DFT results

| Compound | Space group | Functional | Reflectance (450 nm) [%] | Reflectance (550 nm) [%] | Reflectance (633 nm) [%] | Reflectance (650 nm) [%] |
|---|---|---|---|---|---|---|
| Ba2Cu | I4/mmm | r2SCAN+rVV10 | 36 | 38 | 50 | 54 |
| Sc2PdZn3 | Fmmm | DFT-r2SCAN | 49 | 51 | 62 | 65 |
| LaPdAu | P-62m | DFT-r2SCAN | 41 | 41 | 48 | 49 |
| AcFePH | P4/nmm | DFT-r2SCAN | 33 | 37 | 40 | 42 |
| ScAg7Zn5 | Imm2 | DFT-r2SCAN | 57 | 69 | 75 | 76 |
| LaY2AlN | P4/mmm | DFT-r2SCAN | 53 | 52 | 54 | 57 |
| Au7Zn2Al2 | Imm2 | DFT-r2SCAN | 71 | 72 | 75 | 76 |
| CaPd4Si12 | Im-3 | DFT-r2SCAN | 55 | 57 | 54 | 53 |
| Rh5BeGa4 | P4/mmm | DFT-r2SCAN | 49 | 47 | 47 | 48 |
| SmNiSi3 | Cmmm | DFT-r2SCAN | 50 | 51 | 51 | 51 |
| Ag2InAl2 | P4/mbm | DFT-r2SCAN | 80 | 79 | 77 | 77 |
| Sc6PtSb2 | P-62m | DFT-r2SCAN | 36 | 38 | 45 | 47 |
| BaGa4 | I4/mmm | DFT-r2SCAN | 62 | 57 | 58 | 58 |
| ordered Y3PTe1.5S0.5 | C2/m | r2SCAN+rVV10 | 25 | 27 | 33 | 33 |
| Y2Ru | I4/mcm | DFT-r2SCAN | 54 | 54 | 48 | 48 |
| Sr3Rh2Zn4 | C2/m | DFT-r2SCAN | 57 | 55 | 54 | 55 |